HSE06 run on w-AlN, Na_Al, charge 0, spin 1, about Cs symmetry, nucleus: Al with 4 N at 1.87 to 1.89 Å, 1.89 Å from the atom with the most spin, mean of 2 alike (remark: the isotropic part lacks core polarization) finished: ²⁷Al isotropic hyperfine coupling constant = -13.9 MHz, axial part b of the aluminum-27 hyperfine interaction (A∥ = A_iso + 2b) = 0.47 MHz